Calculated properties

transition-state theory with Eckart tunneling on ωB97M-V//ωB97X-D3(BJ) predicts that the gas-phase protolysis SiF(OCH3)3 + HF → SiF2(OCH3)2 + CH3OH (remark: this method missed its lab check on rates) has a log10 of the bimolecular rate constant in cm³/(molecule·s) at 100 °C (high-pressure limit) of -20.8, a log10 of the bimolecular rate constant in cm³/(molecule·s) at 200 °C (high-pressure limit) of -19.2, a log10 of the bimolecular rate constant in cm³/(molecule·s) at 300 °C (high-pressure limit) of -18.2 and a log10 of the bimolecular rate constant in cm³/(molecule·s) at 400 °C (high-pressure limit) of -17.4.
transition-state theory with Eckart tunneling on PW6B95-D3(BJ)//ωB97X-D3(BJ) gives the protolysis reaction ZrF4(g) + HN(CH3)2(g) → Zr(N(CH3)2)F3(g) + HF(g) (remark: the same calculation in ωB97M-V missed its lab check on rates) a log10 of the bimolecular rate constant in cm³/(molecule·s) at 100 °C (high-pressure limit) of -24.1, a log10 of the bimolecular rate constant in cm³/(molecule·s) at 200 °C (high-pressure limit) of -21.7, a log10 of the bimolecular rate constant in cm³/(molecule·s) at 300 °C (high-pressure limit) of -20.1 and a log10 of the bimolecular rate constant in cm³/(molecule·s) at 400 °C (high-pressure limit) of -19.0.
transition-state theory with Eckart tunneling on r2SCAN-D4//ωB97X-D3(BJ) gives the protonolysis reaction SiCl3I(g) + HI(g) → SiCl2I2(g) + HCl(g) (remark: the same calculation in ωB97M-V missed its lab check on rates) a log10 of the bimolecular rate constant in cm³/(molecule·s) at 100 °C (high-pressure limit) of -35.8, a log10 of the bimolecular rate constant in cm³/(molecule·s) at 200 °C (high-pressure limit) of -31.0, a log10 of the bimolecular rate constant in cm³/(molecule·s) at 300 °C (high-pressure limit) of -27.9 and a log10 of the bimolecular rate constant in cm³/(molecule·s) at 400 °C (high-pressure limit) of -25.6.
transition-state theory with Eckart tunneling on PW6B95-D3(BJ)//ωB97X-D3(BJ) predicts that the gas-phase oxidative addition Rh(C2H4)2(acac) + CH4 → RhH(C2H4)2(acac)(CH3) (acac: acetylacetonate) (remark: the same calculation in ωB97M-V missed its lab check on rates; may be far slower at low pressure) has a log10 of the bimolecular rate constant in cm³/(molecule·s) at 100 °C (high-pressure limit) of -36.5, a log10 of the bimolecular rate constant in cm³/(molecule·s) at 200 °C (high-pressure limit) of -31.5, a log10 of the bimolecular rate constant in cm³/(molecule·s) at 300 °C (high-pressure limit) of -28.1 and a log10 of the bimolecular rate constant in cm³/(molecule·s) at 400 °C (high-pressure limit) of -25.7.
transition-state theory with Eckart tunneling on r2SCAN-D4//ωB97X-D3(BJ) gives the protonolysis reaction SiH2I2(g) + CH3SH(g) → SiHI2SCH3(g) + H2(g) (remark: the same calculation in ωB97M-V missed its lab check on rates) a log10 of the bimolecular rate constant in cm³/(molecule·s) at 100 °C (high-pressure limit) of -34.3, a log10 of the bimolecular rate constant in cm³/(molecule·s) at 200 °C (high-pressure limit) of -30.3, a log10 of the bimolecular rate constant in cm³/(molecule·s) at 300 °C (high-pressure limit) of -27.6 and a log10 of the bimolecular rate constant in cm³/(molecule·s) at 400 °C (high-pressure limit) of -25.6.
transition-state theory with Eckart tunneling on PBE0-D3(BJ)//ωB97X-D3(BJ) predicts that Pt(acac)2(g) + Cl(g) → Pt(CH3C(O)CHC(CH2)O)(acac)(g) + HCl(g) (acac: acetylacetonate) (remark: not checked against measurements) has a log10 of the bimolecular rate constant in cm³/(molecule·s) at 100 °C (high-pressure limit) of -9.4, a log10 of the bimolecular rate constant in cm³/(molecule·s) at 200 °C (high-pressure limit) of -9.4, a log10 of the bimolecular rate constant in cm³/(molecule·s) at 300 °C (high-pressure limit) of -9.4 and a log10 of the bimolecular rate constant in cm³/(molecule·s) at 400 °C (high-pressure limit) of -9.4.
transition-state theory with Eckart tunneling on PW6B95-D3(BJ)//ωB97X-D3(BJ) gives the gas-phase abstraction Hf(N(CH3)2)4 + CH3 → Hf(CH3NCH2)(N(CH3)2)3 + CH4 (remark: not checked against measurements) a log10 of the bimolecular rate constant in cm³/(molecule·s) at 100 °C (high-pressure limit) of -15.4, a log10 of the bimolecular rate constant in cm³/(molecule·s) at 200 °C (high-pressure limit) of -14.9, a log10 of the bimolecular rate constant in cm³/(molecule·s) at 300 °C (high-pressure limit) of -14.5 and a log10 of the bimolecular rate constant in cm³/(molecule·s) at 400 °C (high-pressure limit) of -14.2.
transition-state theory with Eckart tunneling on PBE0-D3(BJ)//ωB97X-D3(BJ) predicts that gas-phase silyl group transfer between ReCl5 and SiH4 producing Re(SiH3)Cl4 and HCl (remark: not checked against measurements; strong spin-orbit coupling is left out) has a log10 of the bimolecular rate constant in cm³/(molecule·s) at 100 °C (high-pressure limit) of -24.3, a log10 of the bimolecular rate constant in cm³/(molecule·s) at 200 °C (high-pressure limit) of -21.8, a log10 of the bimolecular rate constant in cm³/(molecule·s) at 300 °C (high-pressure limit) of -20.1 and a log10 of the bimolecular rate constant in cm³/(molecule·s) at 400 °C (high-pressure limit) of -18.9.
transition-state theory with Eckart tunneling on CCSD(T)//ωB97X-D3(BJ) predicts that the gas-phase ligand exchange SiH2I2 + SiH2I2 → SiHI3 + SiH3I (remark: not checked against measurements; its basis overbinds saddles with such heavy atoms, so the barrier is probably too low) has a log10 of the bimolecular rate constant in cm³/(molecule·s) at 100 °C (high-pressure limit) of -39.4, a log10 of the bimolecular rate constant in cm³/(molecule·s) at 200 °C (high-pressure limit) of -34.3, a log10 of the bimolecular rate constant in cm³/(molecule·s) at 300 °C (high-pressure limit) of -30.9 and a log10 of the bimolecular rate constant in cm³/(molecule·s) at 400 °C (high-pressure limit) of -28.6.
transition-state theory with Eckart tunneling on r2SCAN-D4//ωB97X-D3(BJ) predicts that the protonolysis reaction RuCl4(g) + N2H4(g) → Ru(NH2NH)Cl3(g) + HCl(g) (remark: the same calculation in ωB97M-V missed its lab check on rates; in ωB97M-V at 300 °C it's limited by collisions, so only an upper bound; a ground state's spin is unsure; needs a change of spin, so may be far slower; overstated, as the saddle lies below the reactants) has a log10 k (k in cm³ molecule⁻¹ s⁻¹, 100 °C, triplet path, high-pressure limit) of -9.4, a log10 k (k in cm³ molecule⁻¹ s⁻¹, 200 °C, triplet path, high-pressure limit) of -9.3, a log10 k (k in cm³ molecule⁻¹ s⁻¹, 300 °C, triplet path, high-pressure limit) of -9.3 and a log10 k (k in cm³ molecule⁻¹ s⁻¹, 400 °C, triplet path, high-pressure limit) of -9.3.
transition-state theory with Eckart tunneling on ωB97M-V//ωB97X-D3(BJ) predicts that the gas-phase reaction Hf(CH3O)(MeCp)2(CH3) + HOSiH2OSiH2OH → Hf(OSiH2OSiH2OH)(CH3O)(MeCp)2 + CH4 (path: direct proton transfer from the second OH; second reactant: a molecular model of a pair of neighbouring silanols; surface modeled: silica) (remark: not checked against measurements; overstated, as the saddle lies below the reactants) has a log10 of the bimolecular rate constant in cm³/(molecule·s) at 100 °C (high-pressure limit) of -19.1, a log10 of the bimolecular rate constant in cm³/(molecule·s) at 200 °C (high-pressure limit) of -19.0, a log10 of the bimolecular rate constant in cm³/(molecule·s) at 300 °C (high-pressure limit) of -18.8 and a log10 of the bimolecular rate constant in cm³/(molecule·s) at 400 °C (high-pressure limit) of -18.7.
transition-state theory with Eckart tunneling on ωB97M-V//ωB97X-D3(BJ) gives the gas-phase abstraction Si(CH3)3(N(CH3)2) + CF3 → Si(CH3)3(N(CH2)(CH3)) + CHF3 a log10 of the bimolecular rate constant in cm³/(molecule·s) at 100 °C (high-pressure limit) of -15.8, a log10 of the bimolecular rate constant in cm³/(molecule·s) at 200 °C (high-pressure limit) of -15.6, a log10 of the bimolecular rate constant in cm³/(molecule·s) at 300 °C (high-pressure limit) of -15.4 and a log10 of the bimolecular rate constant in cm³/(molecule·s) at 400 °C (high-pressure limit) of -15.2.